TiNbCAs (space group P-3m1), (11-20) surface, 8.1 Å film
functional: HSE06 hybrid DFT
computed E_g: 0.00 eV